{"compound": "orthorhombic RbSi3As3", "space_group": "Pmn21", "method": "DFT (r2SCAN)", "ε∞ (r2SCAN)": 7.54}